First-principles data

PET-MAD-S 1.6 (machine-learned potential) run on monoclinic In4NP2Sb (Pm, no. 6) finished: lowest optical phonon at the zone centre (negative if imaginary) = 42.54 cm⁻¹